Calculations on Pd2MgSr8 (No. 12) with r²SCAN yield a ⟨q_Bader⟩(Sr) of 0.93 e, a ⟨q_Bader⟩(Mg) of -2.21 e and a ⟨q_Bader⟩(Pd) of -2.61 e.
With r²SCAN, we obtain for PtBiF7 (No. 14) a ⟨q_Bader⟩(Bi) of 2.38 e, a ⟨q_Bader⟩(Pt) of 2.07 e and a ⟨q_Bader⟩(F) of -0.64 e.
With r²SCAN, we obtain for Nb2HfB6 (No. 191) a ⟨q_Bader⟩(Hf) of 1.71 e, a ⟨q_Bader⟩(Nb) of 1.39 e and a ⟨q_Bader⟩(B) of -0.75 e.
With r²SCAN, we obtain for PtAsS (No. 29) a ⟨q_Bader⟩(Pt) of -0.03 e, a ⟨q_Bader⟩(As) of 0.50 e and a ⟨q_Bader⟩(S) of -0.46 e.
Calculations on MgLa2Si2 (No. 127) with r²SCAN yield a ⟨q_Bader⟩(La) of 1.29 e, a ⟨q_Bader⟩(Mg) of 0.84 e and a ⟨q_Bader⟩(Si) of -1.71 e.
With r²SCAN, we obtain for PdIr2V2 (No. 127) a ⟨q_Bader⟩(V) of 1.29 e, a ⟨q_Bader⟩(Ir) of -1.16 e and a ⟨q_Bader⟩(Pd) of -0.27 e.
Calculations on Ga4RhFeY2 (No. 38) with r²SCAN yield a ⟨q_Bader⟩(Y) of 1.65 e, a ⟨q_Bader⟩(Fe) of -0.36 e, a ⟨q_Bader⟩(Rh) of -1.23 e and a ⟨q_Bader⟩(Ga) of -0.43 e.
Calculations on Pt4Pd3Ta (No. 139) with r²SCAN yield a ⟨q_Bader⟩(Ta) of 1.87 e, a ⟨q_Bader⟩(Pd) of -0.03 e and a ⟨q_Bader⟩(Pt) of -0.44 e.